Simulation summary

1. Si: silicon with 1 F and 1 Sn added, and 3 Si removed, in charge state −1, structure 44154a: PBEsol energy from the start -1.41 eV
2. HfO2: monoclinic HfO2 with 1 Ti added, and 1 Hf and 1 O removed, structure 9ced20: PBEsol energy from the start -0.50 eV